* Sb2S3 [P-3m1], sheet, 2 layers: HSE06@PBE calculated minimum direct energy gap 0.958 eV [expt.: bulk Sb2S3 (Pnma): smallest direct gap 1.72 eV (single crystal, direct, optical absorption)]
* MnRh [Pm-3m]: GGA-PBEsol formation energy from the elements -0.1 eV/atom
* HfTiN2 [Pmmn], (001) surface, 10.5 Å film: LDA electronic density of states near the Fermi level (within about 0.2 eV) 0.417 states/eV per atom
* Mg₂PCl [P3m1], neutral vacancy on the Cl sublattice, 36-atom cell, from the pure elements: GGA-PBE E_f 4.1 eV
* MgZn2O3 [P3m1], neutral Zn interstitial, under +0.75% of biaxial strain in the (0001) plane ({111} on the underlying cubic axes), 24-atom cell, from the pure elements: r²SCAN+D4 (remark: doubtful: it includes the strain energy of another functional's geometry) E_f 3.8 eV
* Pb₂Mg₂SSe₃ [P1], neutral antisite Se on the S sublattice (next to 2 Mg and 4 Pb), 32-atom cell: HSE06@PBE calculated width of the largest electronic gap close to E_F 1.271 eV, calculated energy gap between occupied and unoccupied states 1.271 eV
* CdAgLi₂, (110) slab, about 9 Å thick, with Cu for the outermost Ag: vdW-DF-C09 electronic density of states near the Fermi level (within about 0.2 eV) 0.525 states/eV per atom
* zinc germanium nitride [P2₁/c], (010) face, 9.6 Å film: r²SCAN E_vac − E_VBM 6.0 eV
* rock-salt tin carbide, Li on the Sn site, 1 in 16: GGA-PBE energy of substitution -0.2 eV
* Mo₂WCrAs₄I₄, 2D sheet: revPBE (remark: doubtful) E_vac − E_F 3.2 eV
* MgCaSr₂F₈ [I4/mmm]: r²SCAN harmonic average of the effective mass of holes over crystal directions 2.279 m_e, highest Γ-point phonon frequency of the simulation cell 403.1 cm-1
* In2GaAlN4 [P3m1], (11-20) surface, 6.7 Å film: HSE06@PBE calculated band-gap energy 1.9 eV
* skippenite (Bi₂Se₂Te), 2D sheet, 2 layers: r²SCAN+D3(BJ) CBM depth below vacuum 4.7 eV
* Ga₂PSb [P3m1], (11-20) face, 6.2 Å film: PET-OMAD-S (machine-learned potential) specific surface energy 0.5 J/m^2
* ZrSiC2 [P3m1], Ga substituting for Si (site 1 of 3), 11.1% Ga: GGA-PBE unit-cell edge length a 3.345 Å, unit-cell parameter c 16.82 Å, average bond length at the dopant site (4 nearest neighbors) 2.145 Å, volumetric strain based on volume per atom 1.164 %
* SnSi2CGe2 [Imm2], (010) surface, 7.7 Å film: GGA-PBE E_vac − E_F 4.9 eV